Simulation summary

DD-RSH-CAM gives F(S) in antimony sulfide (Sb2S3) [C2/m] (4i position, fractional coordinates 0.43, 0, 0.15) an E(+/-) - E_VBM of 1.45 eV and an E_CBM - E(+/-) of 0.39 eV.

r2SCAN with HSE06 band edges predicts that F on S's site in Ga2SiS [I-42d] has an E(+/-) - E_VBM of 1.03 eV and an E_CBM - E(+/-) of 1.08 eV.

HSE06 gives Va(As) in Ga27As26N [P1] (at (0.87, 0.5, 0.22), Wyckoff 1a) an E(3+/+) - E_VBM of 0.03 eV, an E_CBM - E(3+/+) of 1.03 eV, an E(+/-) - E_VBM of 0.71 eV and an E_CBM - E(+/-) of 0.36 eV.

HSE06 gives Li(Hg) in HgCd2Se2S [Cmc21] an E(0/-) - E_VBM of 0.04 eV and an E_CBM - E(0/-) of 1.16 eV.

r2SCAN+rVV10 with HSE06 band edges predicts that As(Cd) in CaAl2Si2-type BaCd2As2 [P-3m1] (remark: further charges may be stable) has an E(+/0) - E_VBM of 0.98 eV and an E_CBM - E(+/0) of 0.01 eV.

r2SCAN with HSE06 band edges gives Sr vacancy in Sr3CaHf4O12 [Pm] (site 1b at 0.5 0.5 0.44) an E(2+/+) - E_VBM of 0.30 eV, an E_CBM - E(2+/+) of 5.61 eV, an E(-/2-) - E_VBM of 1.19 eV and an E_CBM - E(-/2-) of 4.72 eV.

HSE06 gives N on O's site in alpha-Al2O3 [R-3c] (remark: N_O(+4) may not be converged) an E(4+/3+) - E_VBM of 0.18 eV and an E_CBM - E(4+/3+) of 7.92 eV.

HSE06 gives O(As) in ZnSiAsP [Cc] an E(+/-) - E_VBM of 1.42 eV and an E_CBM - E(+/-) of 0.39 eV.